Computed values

Cu (space group Fm-3m), solute Mn on the (111) surface, unreconstructed, with the B step (close-packed, with a triangular microfacet), on the vicinal (332) surface with terraces 11.7 Å wide, one Mn per 7.6 Å of step by r2SCAN+rVV10 on rescaled PBEsol geometries (remark: not checked against measurements; a single point with large forces left, so relaxing it would change the energy; the binding is too near zero to tell its sign) → binding energy to the step (from its best terrace site to its best step site, positive if it gathers at steps) 0.04 eV, change in the step energy per length (on moving the Mn from the terrace to the step) -5 meV/Å, log10 of the ratio of its best step site's occupancy to its best terrace site's (dilute Boltzmann estimate at 25 °C) 0.7, log10 of the ratio of its best step site's occupancy to its best terrace site's (dilute Boltzmann estimate at 200 °C) 0.4, log10 of the ratio of its best step site's occupancy to its best terrace site's (dilute Boltzmann estimate at 400 °C) 0.3
Ni (space group Fm3̄m, #225), solute element Cd at the (111)-oriented free surface, (332) vicinal, no reconstruction, step B (close-packed, triangular microfacet), 11.3 Å terraces, 1 Cd/7.3 Å of step by PBEsol (remark: not checked against measurements) → binding energy to the step (from its best terrace site to its best step site, positive if it gathers at steps) 0.37 eV, change in the step energy per length (on moving the Cd from the terrace to the step) -50 meV/Å, log10 of the ratio of its best step site's occupancy to its best terrace site's (dilute Boltzmann estimate at 25 °C) 6.2, log10 of the ratio of its best step site's occupancy to its best terrace site's (dilute Boltzmann estimate at 200 °C) 3.9, log10 of the ratio of its best step site's occupancy to its best terrace site's (dilute Boltzmann estimate at 400 °C) 2.8
Mo (space group Im3̄m, #229), H atom adsorption on the (110) surface, non-reconstructed (5 4 1̄) slab, steps ∥ [11̄1], 11.5 Å terraces, 8.1 Å of step per H atom by PBEsol (remark: not checked against measurements; the binding is too near zero to tell its sign) → binding energy to the step (from its best terrace site to its best step site, positive if it gathers at steps) 0.03 eV, change in the step energy per length (on moving the H from the terrace to the step) -3 meV/Å, log10 of the ratio of its best step site's occupancy to its best terrace site's (dilute Boltzmann estimate at 25 °C) 0.4, log10 of the ratio of its best step site's occupancy to its best terrace site's (dilute Boltzmann estimate at 200 °C) 0.3, log10 of the ratio of its best step site's occupancy to its best terrace site's (dilute Boltzmann estimate at 400 °C) 0.2
Ru (space group P6₃/mmc, #194), N atom adsorption on the (0001) surface, close-packed B step with a triangular microfacet, on unreconstructed stepped (011̄9) with terraces averaging 10.5 Å wide between alternating A- and B-type steps, one N every 8.1 Å along the step by RPBE on rescaled PBEsol geometries (remark: not checked against measurements) → binding energy to the step (from its best terrace site to its best step site, positive if it gathers at steps) -0.30 eV, change in the step energy per length (on moving the N from the terrace to the step) 37 meV/Å, log10 of the ratio of its best step site's occupancy to its best terrace site's (dilute Boltzmann estimate at 25 °C) -5.1, log10 of the ratio of its best step site's occupancy to its best terrace site's (dilute Boltzmann estimate at 200 °C) -3.2, log10 of the ratio of its best step site's occupancy to its best terrace site's (dilute Boltzmann estimate at 400 °C) -2.3
Ag (space group Fm3̄m, #225), Cl atom adsorption on the (111) surface, (332) vicinal, no reconstruction, step B (close-packed, triangular microfacet), 13.2 Å terraces, 1 Cl/8.6 Å of step by PBEsol (remark: not checked against measurements) → binding energy to the step (from its best terrace site to its best step site, positive if it gathers at steps) 0.18 eV, change in the step energy per length (on moving the Cl from the terrace to the step) -21 meV/Å, log10 of the ratio of its best step site's occupancy to its best terrace site's (dilute Boltzmann estimate at 25 °C) 3.0, log10 of the ratio of its best step site's occupancy to its best terrace site's (dilute Boltzmann estimate at 200 °C) 1.9, log10 of the ratio of its best step site's occupancy to its best terrace site's (dilute Boltzmann estimate at 400 °C) 1.3